According to r2SCAN, neutral carbon at an interstitial site ($\mathrm{C_{i}}$) in AlGaZnSc in Pmmm (32-atom host supercell) has a density of states within about 0.4 eV of the Fermi energy of 0.290 states/eV per atom.